First-principles data

Task: estimate the ωB97M-V//ωB97X-D3(BJ) result for the gas-phase dissociation CoH2Cl⁺ (rearranged) → CoHCl⁺ (rearranged) + H (remark: not checked against measurements; unsure, as CCSD(T) disagrees).
Answer: dissociation energy at 0 K 2.24 eV

Q: What does LAK on r²SCAN geometries give for an O atom (bonded to 3 Ga; to 1 In and 3 Ga without the defect; 2.65 Å from the defect) at an O vacancy (charge 0; the missing O was bonded to 1 In and 3 Ga; nearest metals In at 1.8 Å, Ga at 1.9 Å, Ga at 2.3 Å, Ga at 2.3 Å and Ga at 3.2 Å) in amorphous In-Ga oxide (In:Ga = 1:2) (remark: such values missed their lab check; a learned potential made the glass)?
A: The quadrupole coupling C_Q of ¹⁷O is 4.14 MHz.

Q: What does rev-vdW-DF2//r²SCAN+rVV10 give for the removal of one surface atom as AlCl3(g) on bare Al(100) following chlorine adsorption, 18.9 × 10¹⁴ cm⁻² Cl added (surface area of 1.27 nm² per cell) (remark: not checked against measurements; a rebuilt layer, which a real surface needn't reach; an upper bound)?
A: The removal energy (at the easiest site found, with any ligands taken from the surface) is -0.20 eV.

Task: estimate the PBE0-D3(BJ)//ωB97X-D3(BJ) result for the gas-phase ion-pair formation e⁻ + SnMe2(OMe) → SnMe2⁺ + OCH3⁻ + e⁻ (remark: not checked against measurements).
Answer: thermochemical threshold energy at 0 K 8.35 eV

Task: estimate the ωB97M-V//PBE0-D3(BJ) result for gaseous Ir(thd)3 (thd: 2,2,6,6-tetramethyl-3,5-heptanedionato).
Answer: ground-state spin multiplicity 1

Task: estimate the r²SCAN+rVV10 result for polar Pca2₁ HfO₂ containing Eu on 12.5% of cation sites together with compensating O-site vacancies on 3.12% of O sites (fully relaxed Hf₂₈Eu₄O₆₂ supercell, one special quasi-random structure).
Answer: volume per cation site 34.14 Å³ and mean polar displacement of the anions from their fluorite sites 0.245 Å

Q: What does HSE give for LaCu₂Si₂ (space group I4/mmm) (r2SCAN-relaxed structure)?
A: The ballistic conductance per area (across the (001) plane) is 0.503 ×10¹⁵ S/m², the ballistic conductance per area (across the (100) plane) is 0.482 ×10¹⁵ S/m², the ballistic conductance per area (across the (110) plane) is 0.454 ×10¹⁵ S/m², the ballistic conductance per area (across the (101) plane) is 0.489 ×10¹⁵ S/m² and the ballistic conductance per area (across the (111) plane) is 0.465 ×10¹⁵ S/m².

Task: estimate the HSE06 on r²SCAN geometries result for an In atom (neighbours O at 2.13, 2.14, 2.16, 2.20, 2.31 and 2.43 Å; nearest metal Zn at 3.11 Å; 4.53 Å from the defect) at an O vacancy (charge +1; the missing O was bonded to 3 In and 1 Zn; nearest metals In at 2.1 Å, In at 2.5 Å, Zn at 2.6 Å, In at 2.9 Å and Zn at 3.4 Å) in amorphous oxide of In and Zn in the atomic ratio 1:1 (remark: a learned potential made the glass; it may ionize in a larger cell; this form is never the stable one in HSE06).
Answer: net s spin on the atom (in its PAW sphere) 0.004 electrons, net p spin on the atom (in its PAW sphere) 0.002 electrons and net d spin on the atom (in its PAW sphere) 0.001 electrons

Task: estimate the rev-vdW-DF2 result for solid In(C5H10NOS)3 (C5H10NOS has SMILES CCN(CC)C(=O)[S-]) (crystal of discrete molecules packed in P1̄, 2 f.u. in the primitive cell) (remark: this method missed its lab check on differences between like compounds; this functional's sublimation energies depend on the pseudopotentials).
Answer: static sublimation energy (no vibrations) 191.3 kJ/mol, sublimation enthalpy at 298 K 186.9 kJ/mol, energy to separate the crystal into unrelaxed molecules 203.0 kJ/mol and energy change of a free molecule on relaxing from its shape in the crystal -11.7 kJ/mol

Task: estimate the CCSD(T)//PBE0-D3(BJ) result for the gas-phase reaction TaCl4(OPh) → TaCl4 + OPh (remark: not checked against measurements).
Answer: bond dissociation enthalpy at 298 K 322.9 kJ/mol

Q: What does HSE06 on r²SCAN geometries give for a Ga atom (bonded to 5 O; 2.49 Å from the defect) at interstitial H (charge +1; as a hydroxyl; nearest metals Ga at 2.5 Å, Ga at 2.5 Å, Zn at 2.5 Å, Zn at 2.5 Å and Ga at 2.6 Å) in amorphous oxide of Ga and Zn in the atomic ratio 5:1 (remark: such values missed their lab check; a learned potential made the glass; includes a lasting rearrangement of the glass; the sign means little, as η is near 1)?
A: The quadrupole coupling C_Q of ⁷¹Ga is -26.3 MHz.

Q: What does ωB97M-V//r²SCAN+rVV10 give for HCOOH adsorbed on methylated amorphous SiO2 (a model of SiOCH), with 2.8 Si-CH3 and 1.4 OH per nm² (1.45 nm² cell) (remark: not checked against measurements; one patch of a glass that a learned potential made; the slab may have a lower form)?
A: The molecular adsorption energy (negative if bound) is -0.77 eV.

Task: estimate the RPBE//rev-vdW-DF2 result for the splitting of the adsorbed amidinate complex Al(N(CH₃)₂)(Me-amd) into Al(Me-amd) and N(CH₃)₂ adsorbates on Al₃Sc(111) terminated by aluminum and scandium (Me-amd: N,N'-dimethylacetamidinate).
Answer: activation barrier from the adsorbed reactant 1.14 eV

Q: What does GGA-PBEsol give for the Σ = 13 (431)[1̄11] symmetrical tilt boundary in CsCl-type RhAl (remark: not checked against measurements)?
A: The work of separation is 3.07 J/m².

Task: estimate the LAK on r²SCAN geometries result for an O atom (bonded to 3 Ga; 2.46 Å from the defect) at interstitial H (charge +1; as a hydroxyl; nearest metals Ga at 2.3 Å, Ga at 2.4 Å, Ga at 2.4 Å, Ga at 2.8 Å and Ga at 3.0 Å) in amorphous Ga2O3 (remark: such values missed their lab check; a learned potential made the glass).
Answer: quadrupole coupling C_Q of ¹⁷O 5.38 MHz

Q: What does scalar-relativistic r²SCAN give for an isolated system of one neutral rhodium atom and one neutral platinum atom (putative electronic ground state)?
A: The highest occupied orbital energy (0.4 Å apart) is -4.42 eV, the highest occupied orbital energy (0.45 Å apart) is -3.89 eV, the highest occupied orbital energy (0.5 Å apart) is -4.70 eV, the highest occupied orbital energy (0.6 Å apart) is -4.68 eV, the highest occupied orbital energy (0.7 Å apart) is -4.91 eV and the highest occupied orbital energy (0.8 Å apart) is -4.92 eV.